compound	symmetry	method	adsorption energy of whole H2O by a learned potential, which relaxed the structures [eV]
delafossite CoCuO2(01-12) slab	R-3m	PET-MAD	-0.96